DFT results

Formula & Symmetry & Case & Method & Remark & Isotropic ¹⁹F hyperfine coupling a [MHz] & Axial ¹⁹F hyperfine coupling b (A∥ = a + 2b) [MHz] \\
\hline
hafnon (hafnium silicate) & - & F_O–F_O complex, charge +1, spin 1/2, about C2 symmetry, nucleus: F with 1 Si at 1.79 Å and 2 Hf at 2.22 to 2.35 Å, part of the defect, 1.79 Å from the atom with the most spin, mean of 2 alike & PBEsol on HSE06 geometries & this charge is never the stable one; in a test radical the isotropic part was over 25% off the all-electron value & 911 & 144 \\
hafnium oxide (HfO2) & Pca2_1 & F_O–F_O complex, charge +1, spin 1/2, on the O site with 3 Hf at a mean 2.10 Å and the O site with 3 Hf at a mean 2.10 Å, about C1 symmetry, nucleus: F with 3 Hf at 2.17 to 2.34 Å, part of the defect, 2.17 Å from the atom with the most spin & hybrid DFT (HSE06) & this charge is never the stable one; the electron may be partly the host's own; in a test radical the isotropic part was over 25% off the all-electron value & 11.9 & 4.74 \\